First-principles data

compound & system & method & remark & log10 of the equilibrium fractional coverage by the intact molecule, ignoring reactions (250 °C) \\
\hline
HfO$_2$(-111) (monoclinic, hydroxylated, terminal OH 2.3/nm², bridging OH 2.3/nm²) & HfCl4 adsorbed on a full inhibitor layer of butanethiol (bound by BuSH + OH* → C4H9S* + H2O; 3.8 per nm²), less one molecule per cell,, 1.31 nm² cell, gas at 10 Pa & transition-state theory on HSE06-D3(BJ)//r2SCAN+rVV10 & not checked against measurements; with estimated vibrations & 0.0 \\